Calculated properties

Task: estimate the optB88-vdW//rev-vdW-DF2 result for (CH3)2NNH2 adsorbed on Ru(0001) precovered with 1.3 hfac per nm² (1.59 nm² cell, hfac: hexafluoroacetylacetonate) (remark: the same calculation in rev-vdW-DF2 missed its lab check on clean surfaces).
Answer: adsorption energy (negative if bound) -2.52 eV